* reaction Mo(N(CH3)2)4* → Mo(N(CH3)2)3* + N(CH3)2* on Mo(110) precovered with 5.7 CH3 per nm², slab cell with a surface area of 1.75 nm²: rev-vdW-DF2 (remark: this method missed its lab check on clean surfaces' barriers) activation energy from the adsorbed reactant 0.51 eV, TS energy shift, covered minus clean surface, gas-referenced 3.83 eV
* the reaction Co(iPr-dad)2* → Co(iPr-dad)* + iPr-dad* on Si-terminated CoSi2(111) precovered with 2.0 N(CH3)2 per nm², 1.49 nm² cell, iPr-dad: 1,4-diisopropyl-1,4-diazabutadiene: optB88-vdW//rev-vdW-DF2 (remark: the same calculation in rev-vdW-DF2 missed its lab check on clean surfaces' barriers; the barrier may be too high, as the path starts above the reactants' lowest state; DFT didn't follow the whole path) activation energy from the adsorbed reactant 1.68 eV, transition-state energy relative to the gas-phase reactant 0.18 eV
* the reaction AlH(Me-amd)* → AlH* + Me-amd* on Al/Cu-terminated η2-CuAl(001) (axes b < c < a), Me-amd: N,N'-dimethylacetamidinate: optB88-vdW//rev-vdW-DF2 (remark: the same calculation in rev-vdW-DF2 missed its lab check) activation energy from the adsorbed reactant 0.84 eV
* the reaction chd* → cyclo[CH2CHCHCHCHCH]* + H* on Rh(111) precovered with 2.5 Me-amd per nm², 1.57 nm² cell, Me-amd: N,N'-dimethylacetamidinate, chd: 1,3-cyclohexadiene: r2SCAN+rVV10//rev-vdW-DF2 (remark: the same calculation in rev-vdW-DF2 missed its lab check on clean surfaces' barriers; the slab's lower magnetic state isn't used) activation energy from the adsorbed reactant 0.29 eV
* the reaction SiH3N(CH3)2* → N(CH3)2* + SiH3* on Ni/Si-terminated NiSi(111) precovered with 1.9 dmap per nm², 1.54 nm² cell, dmap: 1-dimethylamino-2-propoxide: RPBE//rev-vdW-DF2 (remark: an adsorbed state may be short-lived; the layer has a lower arrangement that the search missed) activation energy from the adsorbed reactant 0.60 eV
* the reaction SiH2Cl2* → SiHCl2* + H* on Ru/Si-terminated CsCl-type RuSi(110) precovered with 14.4 Si per nm², 0.97 nm² cell: RPBE//rev-vdW-DF2 (remark: the reactant is unbound in this method, so this means little) activation energy from the adsorbed reactant 0.83 eV
* surface reaction CH3CH(CH3)OH_ads → CH3CH(CH2)OH_ads + H_ads on Ru(0001) with 5.9 × 10¹⁴ cm⁻² of preadsorbed Cl, slab cell with a surface area of 1.02 nm²: RPBE//rev-vdW-DF2 activation energy from the adsorbed reactant 1.06 eV, TS energy shift, covered minus clean surface, gas-referenced 0.29 eV
* reaction Ir(EtCp)(cod)* → Ir(cod)* + (EtCp)* on Ir(211) precovered with 5.5 H per nm², 1.82 nm² cell, cod: 1,5-cyclooctadiene: RPBE//rev-vdW-DF2 (remark: an adsorbate's ring lies on the surface, and has nearly left its metal; the barrier may be far too high, as the path may not begin at the reactant's lowest pose; DFT didn't follow the whole path; the reactant is unbound in this method, so this means little) activation energy from the adsorbed reactant 0.58 eV
* reaction C2* → 2 C* on Al-terminated D023-ZrAl3(110): rev-vdW-DF2 (remark: this method missed its lab check) activation energy from the adsorbed reactant 1.58 eV
* the reaction SiIOCH(CH3)2* → CH3CH(CH3)O* + SiI* on Si-terminated C49-TiSi2(021) (axes a < c < b): RPBE//rev-vdW-DF2 activation energy from the adsorbed reactant 0.59 eV
* reaction Hf(HCl)CpNCl2* → HfCpNCl2* + HCl* on Hf/N-terminated HfN(100): optB88-vdW//rev-vdW-DF2 (remark: the same calculation in rev-vdW-DF2 missed its lab check; an adsorbate's ring lies on the surface, and has nearly left its metal; freeing the products takes more than this barrier; only an estimate, as no saddle converged; a reactant or product has no intact minimum) activation energy from the adsorbed reactant 0.19 eV
* reaction Al(N(CH3)2)3I* → Al(N(CH3)2)2I* + N(CH3)2* on Al/Cu-terminated θ-CuAl2(101): optB88-vdW//rev-vdW-DF2 (remark: the same calculation in rev-vdW-DF2 missed its lab check) activation energy from the adsorbed reactant 0.12 eV
* reaction Co(iPr-amd)2* → Co(CH3CH(CH3)NC(CH3)NC(CH3)CH3)(iPr-amd)* + H* on Co/Si-terminated CoSi(100) precovered with 10.2 H per nm², 1.56 nm² cell, iPr-amd: N,N'-diisopropylacetamidinate: rev-vdW-DF2 (remark: this method missed its lab check on clean surfaces' barriers; close to its periodic image, so may depend on the cell's size; the barrier may be far too high, as the path may not begin at the reactant's lowest pose) activation energy from the adsorbed reactant 0.92 eV
* surface reaction SiH4_ad → SiH3_ad + H_ad on Si-terminated TaSi2(10-12) in the presence of 6.5 coadsorbed I per nm², slab cell with a surface area of 1.53 nm²: r2SCAN+rVV10//rev-vdW-DF2 (remark: the same calculation in rev-vdW-DF2 missed its lab check on clean surfaces' barriers; the surface itself rearranges; an adsorbed state may be short-lived; the barrier may be far too high, as the path may not begin at the reactant's lowest pose; the layer rearranges into a higher form than its reference, and a lower one may exist; the search may have missed a lower arrangement of the layer; getting through the layer probably has a higher barrier) activation energy from the adsorbed reactant 1.06 eV
* the reaction BH2N(C(CH3)(NCH3))(CH3)* → Me-amd* + BH2* on Co(0001), Me-amd: N,N'-dimethylacetamidinate: optB88-vdW//rev-vdW-DF2 (remark: the same calculation in rev-vdW-DF2 missed its lab check; a lower, chelated state may have been missed) activation energy from the adsorbed reactant 0.83 eV
* the reaction Al(N(CH3)2)2(acac)* → Al(N(CH3)2)2* + acac* on Al-terminated NiAl(100), acac: acetylacetonate: RPBE//rev-vdW-DF2 (remark: DFT didn't follow the whole path) activation energy from the adsorbed reactant 0.83 eV, transition-state energy relative to the gas-phase reactant -0.76 eV
* dissociation of adsorbed SiH2N(CH3)2 into adsorbed N(CH3)2 and SiH2 on the (110) surface of tetragonal MoSi2, Mo/Si-terminated: rev-vdW-DF2 (remark: this method missed its lab check) activation energy from the adsorbed reactant 0.58 eV
* CF2(a) → CF(a) + F(a) on the Pt(111) facet: RPBE//rev-vdW-DF2 activation energy from the adsorbed reactant 0.86 eV
* reaction Ru(EtCp)2* → Ru(cyclo[C(CHCH3)CHCHCHCH])(EtCp)* + H* on Al-terminated RuAl(100) precovered with 1.9 (EtCp) per nm², slab cell with a surface area of 1.61 nm²: r2SCAN+rVV10//rev-vdW-DF2 (remark: the same calculation in rev-vdW-DF2 missed its lab check on clean surfaces' barriers; the layer has a lower arrangement that the search missed; the layer rearranges into a higher form than its reference, and a lower one may exist; the search may have missed a lower arrangement of the layer) activation energy from the adsorbed reactant 2.11 eV, transition-state energy relative to the gas-phase reactant 1.17 eV, TS energy shift, covered minus clean surface, gas-referenced 0.73 eV
* SiH3SiHSiH3* → SiH3SiH* + SiH3* on Si-terminated Mo5Si3(110): RPBE//rev-vdW-DF2 activation energy from the adsorbed reactant 0.42 eV